Calculated properties

With HSE06@PBE, we obtain for a 2D form of hexagonal Sb2Ge3O9 [No. 176] (2-layer-thick film) an IP of 6.53 eV.
With r2SCAN meta-GGA, we obtain for a neutral S vacancy (next to 3 Cr) in CrNbS4 [P-6m2] (24-atom cell) an average DOS within approximately ±0.4 eV of the Fermi level of 0.486 states/eV per atom, a spin polarization near E_F of 14.28 %, a total spin magnetic moment of the cell of 10.31 μ_B and a largest single-site spin moment (m_max) of 2.399 μ_B.